Calculated properties

Q: What does r2SCAN+rVV10 give for Ni6InPdSn3Sb (Pmm2) (remark: doubtful: it includes the strain energy of another functional's geometry)?
A: The energy of mixing from Ni6In2Sn3Sb and Ni6Pd2Sn3Sb in the Pmm2 structure is -12.39 meV/atom.